{"compound": "Be diffusion along the Σ11 (113)[11̄0] symmetric tilt grain boundary in fcc Rh", "method": "GGA-PBEsol", "remark": "the same calculation in r2SCAN missed its lab check", "migration barrier of the pair of substitutional Be and a vacancy on Rh sites (along [1-10]) [eV]": 1.14, "migration barrier of the pair of substitutional Be and a vacancy on Rh sites (along [33-2]) [eV]": 1.43, "migration barrier of the Be interstitial or interstitialcy (along [1-10]) [eV]": 2.60, "migration barrier of the Be interstitial or interstitialcy (along [33-2]) [eV]": 2.98}